Calculated properties

r2SCAN+rVV10 gives a surface W atom (bonded to 2 H and 10 W; level with the adsorbate-free surface's top heavy atom) beside reacted H2 (split into 2 × H (on W)) on bare W(110) (coverage 0.88 per nm²) (remark: other products may be lower) a shortest W–H bond length of 1.87 Å, a max. W-H bond distance of 1.91 Å, a smallest bonded W–W distance of 2.70 Å and a maximum bond distance r_max(W–W) of 3.17 Å.